Calculated properties

W in Im-3m, Pt migration by the vacancy mechanism, path: the lowest for long-range travel, on W's site, paired with a vacancy of W
functional: RPBE
remark: the same calculation in PBEsol missed its lab check
lowest eigenvalue of the saddle-point elastic dipole tensor relative to the orientation-averaged ground state (positive for lattice expansion): -3.2 eV
intermediate principal component of the activation elastic dipole, saddle point minus orientation-averaged ground state (positive if it expands the crystal): 4.1 eV
largest principal value of the saddle-point elastic dipole tensor relative to the orientationally averaged ground-state dipole tensor (positive for lattice expansion): 6.0 eV

adsorbed CH₃CHCH₃ on Ni–Si-terminated NiSi(010) (lattice constants ordered b < a < c)
functional: RPBE//rev-vdW-DF2
remark: the same calculation in rev-vdW-DF2 missed its lab check
E_form using CH₄ gas and H₂ gas as references: 2.00 eV